Calculated properties

compound, symmetry, case, method, remark, result
TaIn2, P4/mmm, -, HSE06, -, density of states N(E) averaged over approximately E_F ± 0.4 eV 0.335 states/eV per atom; highest zone-center phonon frequency of the computed cell 182.7 1/cm
CoB2, Pmmn, -, RPA@r2SCAN, doubtful: it includes the strain energy of another functional's geometry, ΔE_f 0.01 eV atom⁻¹
Y2ZnGeO6, R3, -, HSE06, -, ΔE_f -2.66 eV atom⁻¹
Ba2Cu3Ga, Pmm2, -, r2SCAN+SOC, -, density of states N(E) averaged over approximately E_F ± 0.2 eV 0.635 states/eV per atom
SrMg5Sb4, P-3m1, -, PET-OMat-S+D3(BJ) (machine-learned potential), -, K_0 45 GPa
Li4Ag3AuS4, C2/m, -, PBEsol, -, theoretical energy gap 1.40 eV
LaCu2Zn3, P6/mmm, -, HSE06, -, density of states N(E) averaged over approximately E_F ± 0.2 eV 0.412 states/eV per atom
WNb2C3, Amm2, on the lattice of WMo2C3, r²SCAN, -, intrinsic resistivity at 300 K 37.3 μΩ cm